Computed values

Task: estimate the DFT-r2SCAN result for Ti2RhAu (P4/mmm) (remark: metallic, and in good metals electrons carry most of the heat).
Answer: bulk over shear modulus 2.96, longitudinal sound speed 4.90 km/s, transverse sound speed 2.37 km/s, mean sound speed 2.66 km/s, Debye temperature 315 K and minimum lattice thermal conductivity 0.85 W/(m K)

Q: What does DFT-r2SCAN give for Ta2Nb4W (P-1) (remark: metallic, and in good metals electrons carry most of the heat)?
A: The bulk over shear modulus is 4.30, the longitudinal sound speed is 4.60 km/s, the transverse sound speed is 1.94 km/s, the mean sound speed is 2.19 km/s, the Debye temperature is 250 K and the minimum lattice thermal conductivity is 0.69 W/(m K).

Task: estimate the DFT-r2SCAN result for Y7Au2Se2 (Imm2) (remark: metallic, and in good metals electrons carry most of the heat).
Answer: bulk over shear modulus 1.98, longitudinal sound speed 4.08 km/s, transverse sound speed 2.24 km/s, mean sound speed 2.50 km/s, Debye temperature 250 K and minimum lattice thermal conductivity 0.54 W/(m K)

Task: estimate the r²SCAN+U result for K2Mn3(HPO3)4 (R-3m).
Answer: bulk over shear modulus 2.45, longitudinal sound speed 5.97 km/s, transverse sound speed 3.07 km/s, mean sound speed 3.44 km/s, Debye temperature 446 K and minimum lattice thermal conductivity 1.3 W/(m K)

Task: estimate the DFT-r2SCAN result for Pd2O3 (Cmmm) (remark: metallic, and in good metals electrons carry most of the heat).
Answer: bulk over shear modulus 4.07, longitudinal sound speed 5.84 km/s, transverse sound speed 2.51 km/s, mean sound speed 2.84 km/s, Debye temperature 376 K and minimum lattice thermal conductivity 1.2 W/(m K)

Q: What does DFT-r2SCAN give for LuTa3O9 (P21/m)?
A: The bulk over shear modulus is 1.67, the longitudinal sound speed is 5.53 km/s, the transverse sound speed is 3.19 km/s, the mean sound speed is 3.54 km/s, the Debye temperature is 459 K and the minimum lattice thermal conductivity is 1.3 W/(m K).

Q: What does r²SCAN+rVV10 give for Ca2ScHfBi4 (P2/m) (remark: metallic, and in good metals electrons carry most of the heat)?
A: The bulk over shear modulus is 2.05, the longitudinal sound speed is 3.28 km/s, the transverse sound speed is 1.78 km/s, the mean sound speed is 1.99 km/s, the Debye temperature is 191 K and the minimum lattice thermal conductivity is 0.40 W/(m K).

Task: estimate the DFT-r2SCAN result for ordered V3In0.5Al0.5 (Pm-3) (remark: metallic, and in good metals electrons carry most of the heat).
Answer: bulk over shear modulus 2.26, longitudinal sound speed 5.50 km/s, transverse sound speed 2.90 km/s, mean sound speed 3.25 km/s, Debye temperature 391 K and minimum lattice thermal conductivity 1.0 W/(m K)

Task: estimate the r²SCAN+rVV10 result for C14H28Co3N6O20P4 (P-1).
Answer: bulk over shear modulus 1.97, longitudinal sound speed 4.63 km/s, transverse sound speed 2.54 km/s, mean sound speed 2.84 km/s, Debye temperature 406 K and minimum lattice thermal conductivity 1.2 W/(m K)

Task: estimate the DFT-r2SCAN result for Cr2RuC (R3m) (remark: metallic, and in good metals electrons carry most of the heat).
Answer: bulk over shear modulus 1.61, longitudinal sound speed 7.00 km/s, transverse sound speed 4.08 km/s, mean sound speed 4.53 km/s, Debye temperature 611 K and minimum lattice thermal conductivity 1.7 W/(m K)

Task: estimate the DFT-r2SCAN result for PuNi4 (C2/m) (remark: metallic, and in good metals electrons carry most of the heat).
Answer: bulk over shear modulus 2.34, longitudinal sound speed 4.52 km/s, transverse sound speed 2.36 km/s, mean sound speed 2.64 km/s, Debye temperature 329 K and minimum lattice thermal conductivity 0.90 W/(m K)

Q: What does DFT-r2SCAN give for FeRu3Al4 (I4/mmm) (remark: metallic, and in good metals electrons carry most of the heat)?
A: The bulk over shear modulus is 1.82, the longitudinal sound speed is 6.77 km/s, the transverse sound speed is 3.81 km/s, the mean sound speed is 4.24 km/s, the Debye temperature is 534 K and the minimum lattice thermal conductivity is 1.4 W/(m K).